Calculated properties

compound & system & functional & remark & result \\
\hline
6-cation-layer rutile (P42/mnm) TiO$_{2}$(110) slab in vacuum & dopants in the second cation layer: 2 Sc for Ti and 1 O vacancy in a bare 2×1 cell of 38 Å² & one-shot HSE06 on r2SCAN+rVV10 orbitals and geometries & not checked against measurements; the k-mesh can miss a band edge & ionisation energy at the face closer to the dopants 7.77 eV; ionisation energy of the far face 8.27 eV \\
substrate-free ZrO$_{2}$ film 6 cation layers thick, cut parallel to the (001) plane of the antipolar Pbca crystal & Miller indices refer to a 10.1 × 5.3 × 5.1 Å cell, 2 O per 53 Å² cell on each surface replaced by 2 F each & one-shot HSE06 on r2SCAN+rVV10 orbitals and geometries & this method missed its lab check; the k-mesh can miss a band edge & IE from the bulk valence band edge (two-face mean) 9.17 eV \\
substrate-free HfO$_{2}$ film 6 cation layers thick, cut parallel to the (010) plane of the antipolar Pbca crystal & Miller indices refer to a 10.0 × 5.2 × 5.0 Å cell, 2 O per 50 Å² cell on each surface replaced by 2 F each & one-shot HSE06 on r2SCAN+rVV10 orbitals and geometries & this method missed its lab check; the k-mesh can miss a band edge & IE from the bulk valence band edge (two-face mean) 9.12 eV \\
10-cation-layer rutile (P42/mnm) SnO$_{2}$(001) slab in vacuum & each surface carrying 1 added HF per 23 Å² & one-shot HSE06 on r2SCAN+rVV10 orbitals and geometries & not checked against measurements; sensitive to the arrangement of H; the k-mesh can miss a band edge & ionization energy of the surface with the higher vacuum level 9.43 eV; ionization potential (IP) at the face with the lower vacuum level 9.37 eV; electron affinity (EA) at the higher-vacuum-level face 6.25 eV; electron affinity relative to the lower of the film's two vacuum levels 6.19 eV; theoretical band gap (counting any surface states) 3.18 eV \\
a free-standing (001) film of 6 cation layers cut from monoclinic (P21/c) Hf0.5Zr0.5O2 & Hf and Zr in alternate planes, 2×1 cell, bare, doped with 2 La for Hf and 1 O vacancy per 53 Å² cell, dopants in the outermost cation layer at the face with the lower vacuum level before doping & r2SCAN+rVV10 & not checked against measurements; includes a lasting rearrangement of the host; the k-mesh can miss a band edge & ionisation energy at the face with the higher vacuum level before doping 8.11 eV; surface ionization energy, face with the lower undoped-film vacuum level 5.98 eV; electron affinity of the surface that had the higher vacuum level before doping 3.77 eV; χ at the face whose vacuum level was lower before doping 1.64 eV; theoretical band gap (counting any surface states) 4.34 eV \\
free-standing 4-cation-layer (10-10) slab of hexagonal P-3m1 La$_{2}$O$_{3}$ & 3.9 × 3.9 × 6.1 Å cell setting, 2×1 lateral supercell, uptake of 2 H$_{2}$O per 48 Å² of each surface & HSE06 on r2SCAN+rVV10 geometries & not checked against measurements; sensitive to the arrangement of H; the k-mesh can miss a band edge & ionization energy of the surface with the higher vacuum level 6.22 eV; ionization potential (IP) at the face with the lower vacuum level 6.01 eV; electron affinity (EA) at the higher-vacuum-level face 1.18 eV; electron affinity relative to the lower of the film's two vacuum levels 0.97 eV; theoretical band gap (counting any surface states) 5.04 eV \\
freestanding (001)-oriented ZrO$_{2}$ thin film 6 cation layers thick, cut from the ferroelectric orthorhombic Pca2_1 phase & polarization along the c axis, 1×2 cell, 2 added OH⁻ ions on the positive face and 2 added H⁺ ions on the negative face, 1 La_Zr with 1 F_O in the 53 Å² cell, dopants in the middle layers & r2SCAN+rVV10 & not checked against measurements; sensitive to the arrangement of H; the k-mesh can miss a band edge & ionization energy at the positive polar face 6.83 eV; ionization potential (IP) of the negative polar face 6.94 eV; depth of the conduction band minimum below the vacuum level of the positive polar face 2.87 eV; E$_{ea}$ (negatively polarised face) 2.99 eV; theoretical band gap (counting any surface states) 3.95 eV \\
substrate-free Hf$_{0.5}$Zr$_{0.5}$O$_{2}$ film 6 cation layers thick, cut parallel to the (001) plane of the antipolar Pbca crystal & indices in the a, b, c = 10.0, 5.2, 5.1 Å setting, Hf/Zr alternating plane by plane, after adsorption of 2 HF per side per 53 Å² cell & one-shot HSE06 on r2SCAN+rVV10 orbitals and geometries & not checked against measurements; sensitive to the arrangement of H; the k-mesh can miss a band edge & mean ionization potential (IP) of the top and bottom surfaces 8.08 eV; mean of the top- and bottom-surface EAs 2.17 eV; theoretical band gap (counting any surface states) 5.91 eV \\